First-principles data

We ran MACE-MPA-0 (machine-learned potential) on an Ag-on-Cu substitution (next to 4 Cu, 4 Mg and 4 Pd) in Mg2Pd3Cu3 (Pmmm) (1 in 12) and found that its substitution energy E_sub is -0.06 eV.
When a Sb-on-Ge substitution (site 1 of 2) in HfCo4Ge6 (I-42m) (1 in 18) is calculated with HSE06, the substitution energy E_sub is 0.90 eV.
When a neutral Cl monovacancy in a sheet of HgTeCl (36-atom cell) is calculated with PBEsol (remark: doubtful), the workfunction is 4.19 eV.
When a neutral Ga monovacancy in Mg2Ir2Ga (P4/mbm) (40-atom cell) is calculated with HSE06, the density of electronic states g(E) within roughly 0.4 eV on either side of the Fermi level is 0.302 states/eV per atom.
When Mg2Sn2GeO8 (100) (C2/m) (5.0 Å film) is calculated with HISS (remark: doubtful: it includes the strain energy of another functional's geometry), the surface energy per unit area is 0.62 J m⁻².
We ran r2SCAN on a neutral La monovacancy (3-fold site) in La3P2 (R-3m) (35-atom cell) and found that its average displacement of first-nearest-neighbor atoms away from the defect site is 0.072 Å and its displacement d_max of the most displaced host atom is 0.079 Å.
When HfRuCoAl (F-43m) is calculated with r2SCAN, the length of lattice vector a is 6.113 Å, the density is 10.63 g cm⁻³, the average nearest-neighbor distance ⟨dNN⟩ is 2.647 Å and the minimum atomic pair distance r_min is 2.647 Å.
We ran vdW-DF3-opt2 on Pt substituting for Cu in Ag5Cu (Amm2) (1 in 6) and found that its substitution energy E_sub is -0.45 eV.